First-principles data

* monoclinic Cm2SCl4 (C2/c, monoclinic): r2SCAN heat of formation -2.5 eV atom⁻¹
* Ni2(O3)(SO4) (Pmn21): r2SCAN+U average electron effective mass 5.70 m_e
* orthorhombic Mg6AuSn2 (Immm, orthorhombic): r2SCAN wavelength of the dip in R(λ) 630 nm, R_min at the reflectivity dip 31 %
* monoclinic Cd2Ge3O8 (C2/m, monoclinic): r2SCAN E(VB) − E(VB−1) 0.25 eV
* rhombohedral Na2SrGeI6 (R3, rhombohedral): r2SCAN+rVV10 energy above the convex hull 48 meV per atom, atomization energy per atom 2.92 eV atom⁻¹, density 4.19 g/cm^3, energy of formation including the spin-orbit interaction -1.201 eV atom⁻¹
* cubic Rb2CuFeCl6 (Fm-3m, cubic): r2SCAN+U shifted to the HSE06 gap refractive index in the long-wavelength limit 2.40, ε_∞ 5.77, direct optical absorption onset E_onset at 1 μm⁻¹ 1.83 eV, theoretical absorption onset relative to the band gap 0.32 eV, direct optical absorption onset E_onset at 10 μm⁻¹ 1.86 eV, ideal solar conversion efficiency of a 0.5 micron thick PV cell without phonon-assisted absorption 20.9 %
* C14 Laves phase ZrRe2: r2SCAN electric field gradient (EFG) V_zz at zirconium nuclei -0.81 ×10²¹ V/m², (V_xx − V_yy)/V_zz at the Zr site 0.00, modulus of the zirconium nuclear quadrupole coupling e²Qq/h 3.44 MHz, highest nuclear quadrupole resonance frequency of zirconium 1.03 MHz
* monoclinic Y3CuZn3 (C2/m, monoclinic): r2SCAN ρλ product along the least favorable axis 37.1 ×10⁻¹⁶ Ω m²
* orthorhombic ordered FrI0.25Br0.75 (Cmmm, orthorhombic): r2SCAN+rVV10 shifted to the HSE06 gap direct optical absorption onset E_onset at 1 μm⁻¹ 4.78 eV, theoretical absorption onset relative to the band gap 0.12 eV, direct optical absorption onset E_onset at 10 μm⁻¹ 5.64 eV, coefficient of direct absorption for 589 nm light 0.00 per μm, ideal solar conversion efficiency of a 0.5 micron thick PV cell without phonon-assisted absorption 0.0 %
* rhombohedral SrMg2ZnIn4 (R-3m, rhombohedral): r2SCAN NN Zn–In separation 2.81 angstrom, NN Mg–In separation 2.97 angstrom, NN Sr–In separation 3.47 angstrom
* monoclinic Y6GaTe3S2 (C2/m, monoclinic): r2SCAN+rVV10 absorption cross section per unit volume of a small sphere in water from 400 to 700 nm 20 μm²/μm³, absorption cross section per unit volume of a small sphere in water from 700 to 1350 nm 11 μm²/μm³
* orthorhombic YAuZn2Al (Imm2, orthorhombic): r2SCAN Fermi-level DOS including spin-orbit effects 0.44 per eV per atom
* wurtz-stannite Ag2CdSiS4: r2SCAN shifted to the HSE06 gap refractive index in the long-wavelength limit 2.36, ε_∞ 5.55, refractive index at 589 nm 2.49, long-wavelength birefringence 0.069, birefringence at a wavelength of 589 nm 0.072, direct optical absorption onset E_onset at 1 μm⁻¹ 2.64 eV
* tetragonal BaSrPdO4 (I4mm, tetragonal): HSE06 theoretical energy band gap 0.1 eV
* triclinic K2Se5S4 (P1, triclinic): r2SCAN+rVV10 closest S–S contact distance 2.03 angstrom, NN Se–S separation 2.22 angstrom, closest Se–Se contact distance 2.35 angstrom, NN K–Se separation 3.22 angstrom
* monoclinic tantalum(IV) selenide (Pm, monoclinic): r2SCAN+rVV10 average Bader volume of Ta 13.9 Å3, average Bader volume of Se 26.5 Å3
* trigonal MnPuI6 (P-31m, trigonal): r2SCAN+U+rVV10 heat of formation -1.0 eV atom⁻¹
* Ac2NSBr (C2/m): r2SCAN+rVV10 electric field gradient (EFG) V_zz at nitrogen nuclei 1.54 ×10²¹ V/m², (V_xx − V_yy)/V_zz at the N site 0.34, modulus of the nitrogen nuclear quadrupole coupling e²Qq/h 0.760 MHz, highest nuclear quadrupole resonance frequency of nitrogen 0.635 MHz, electric field gradient (EFG) V_zz at sulfur nuclei 2.07 ×10²¹ V/m², (V_xx − V_yy)/V_zz at the S site 0.29
* rhombohedral CdCrF6 (R-3, rhombohedral): r2SCAN+U average Bader volume of Cd 14.3 Å3, average Bader volume of Cr 6.3 Å3, average Bader volume of F 14.3 Å3
* orthorhombic Co5NiGa6 (Cmmm, orthorhombic): r2SCAN logarithmic volume derivative of the magnetic moment 1.83, K 179 GPa
* trigonal ordered Cd0.2Zn0.8Te (P3m1, trigonal): r2SCAN shifted to the HSE06 gap + SOC refractive index in the long-wavelength limit 2.71, ε_∞ 7.33, refractive index at 589 nm 3.00, long-wavelength birefringence 0.043, birefringence at a wavelength of 589 nm 0.088, direct optical absorption onset E_onset at 1 μm⁻¹ 1.85 eV
* hexagonal NbCrAlC (P6_3mc, hexagonal): r2SCAN electric field gradient (EFG) V_zz at niobium nuclei 5.19 ×10²¹ V/m², (V_xx − V_yy)/V_zz at the Nb site 0.18, modulus of the niobium nuclear quadrupole coupling e²Qq/h 40.2 MHz, highest nuclear quadrupole resonance frequency of niobium 6.68 MHz, electric field gradient (EFG) V_zz at chromium nuclei 1.71 ×10²¹ V/m², (V_xx − V_yy)/V_zz at the Cr site 0.39
* tetragonal BaCa2LaIr (P4/mmm, tetragonal): r2SCAN mean Bader effective charge Q_B of Ba 0.64 e, mean Bader effective charge Q_B of Ca 1.13 e, mean Bader effective charge Q_B of La 0.33 e, mean Bader effective charge Q_B of Ir -3.13 e
* orthorhombic FrY2F7 (Cmmm, orthorhombic): r2SCAN shifted to the HSE06 gap + SOC index of refraction along a at a wavelength of 589 nm 1.51, index of refraction for b-polarized light (589 nm) 1.51, real part of the refractive index for E ∥ c at 589 nm 1.50
* monoclinic V8C3N2 (C2/m, monoclinic): r2SCAN second-order elastic constant C46 8.0 GPa
* orthorhombic ScZr2Au3 (Cmmm, orthorhombic): r2SCAN ρλ product along the least favorable axis 28.2 ×10⁻¹⁶ Ω m², transport spin polarisation -7 %
* TiWB4 (Immm): r2SCAN 3d-projected local density of states at the Fermi level per eV per titanium atom 0.55, 5d-projected local density of states at the Fermi level per eV per tungsten atom 0.80, 2p-projected local density of states at the Fermi level per eV per boron atom 0.099
* orthorhombic Ca2Ni9Ga (Cmmm, orthorhombic): r2SCAN number of 3d electrons per nickel atom in filled states 8.9, centre of gravity of the occupied Ni 3d states with respect to the Fermi energy -1.81 eV, number of 4s electrons per gallium atom in filled states 1.4, centre of gravity of the occupied Ga 4s states with respect to the Fermi energy -7.23 eV, number of 4p electrons per gallium atom in filled states 2.7, centre of gravity of the occupied Ga 4p states with respect to the Fermi energy -3.47 eV
* Ni(OH)F (R3m): r2SCAN+U+rVV10 average electron effective mass 1.80 m_e
* orthorhombic Zr2PdGa (Amm2, orthorhombic): r2SCAN ε″ (interband, 0.5 eV) 41, ε″ (interband, 0.75 eV) 43, ε″ (interband, 1 eV) 45, ε″ (interband, 1.25 eV) 27, ε″ (interband, 1.5 eV) 22, ε″ (interband, 2 eV) 19
* orthorhombic Mn(SO2)2(AsF6)2 (Fdd2, orthorhombic): HSE06 maximum absolute site-projected moment within Mn spheres 4.30 μ_B
* Sr2Pd4Ga3Sb (P-4m2): r2SCAN reflectivity at 450 nm 53 %, reflectivity at 550 nm 67 %, reflectivity at 633 nm 72 %, reflectivity at 650 nm 72 %